Calculated properties

Q: What does DFT (r2SCAN) give for tetragonal Ce2Pt3ZnSi4 (P-4m2, tetragonal)?
A: The volume is 18 Å³/atom.

Q: What does the study of adsorption in HSE06+D4 (starting from r2SCAN's structures) give for a (110)-oriented C15 HfW2 surface (Fd-3m, cubic)?
A: The adsorption energy of N by HSE06+D4 is -3.60 eV, the adsorption energy of O by HSE06+D4 is -3.18 eV and the adsorption energy of N less that of O by HSE06+D4 is -0.423 eV.

Task: estimate the DFT-PBEsol result for monoclinic Mn16Rh15AgSi16 (Cm, monoclinic).
Answer: volume 13 Å³/atom

Task: estimate the DFT (r2SCAN) result for cubic BaCaHg2 (Fm-3m, cubic).
Answer: density 7.58 g/cm³, energy above competing phases 47 meV/atom, cohesive energy 1.81 eV/atom and states at Fermi level 0.71 per eV per atom